DFT results

WC gives InGa2Al2AsP4 (Cm) (remark: doubtful) an effective mass of electrons of 0.35 m_e. LDA predicts that the (10-10) surface plane of wurtzite AlP (16.6 Å thick film) has a conduction band minimum below the vacuum level of 4.13 eV. HSE06 gives the (11-20) surface of RbSrCO3F (P-6m2) (7.9 Å film) a theoretical lowest direct bandgap of 4.973 eV. HSE06@PBE predicts that M'-TaLuO4 (#13) has a theoretical VBM–CBM gap of 6.01 eV. PBEsol predicts that the (110) surface plane of AlAuMn2 (#47) (4.5 Å thick film) has a γ_surf of 1.53 J m⁻². PBEsol predicts that a neutral C vacancy in ZrWC2 (R-3m) (28-atom cell) has a mean radial shift ⟨Δr⟩ of the defect's first neighbours (negative if inward) of 0.100 angstrom and a greatest distance moved by any host atom of 0.132 angstrom. r2SCAN+D4 gives the (11-20) surface plane of ordered Ga0.5Al0.5P (#156) (11.7 Å thick film) an ionization energy of 5.80 eV. LDA gives Al2Ga2P3As (Amm2) a mixing energy relative to Ga4P3As and Al4P3As in the Amm2 structure of 3.020 meV atom⁻¹. PBEsol gives GaAlNi2Na4F14 (#12) (remark: not the ground state) a magnetic moment of 0.18 μB per atom. SevenNet-0 (machine-learned potential) gives the (101) surface plane of NiRu (#123) (6.4 Å thick film) a γ_surf of 1.97 J m⁻². PBEsol gives a neutral Se vacancy defect (next to 3 Ge and 3 Se) in GeSb2Se4 (#166) (+1.5% biaxial epitaxial strain on (0001) (ordered-phase indexing), 28-atom simulation cell) a mean radial shift ⟨Δr⟩ of the defect's first neighbours (negative if inward) of -0.068 angstrom and a greatest distance moved by any host atom of 0.854 angstrom. PBE+D3 gives the (11-20) surface plane of BiAl4As2Sb (#160) (6.4 Å thick film) (remark: doubtful) an electron work function of 4.71 eV. PBE predicts that the (100) surface plane of Pd2LaSi2 (#139) (6.5 Å thick film) has a γ_surf of 1.34 J m⁻². PBE gives the (001) surface of Sr2CuO4 (I4/mmm) (6.0 Å film) an electron work function of 3.39 eV. HSE06 gives a sheet of Bi4S3Te3 (C2/m) (2 layers) an ionization energy of 5.33 eV. PBEsol predicts that an Al substitutional on Hg (site 2 of 5) in Hg5CdTe6 (#1) (1 in every 10 substituted) has a theoretical energy gap between occupied and unoccupied states of 0.000 eV.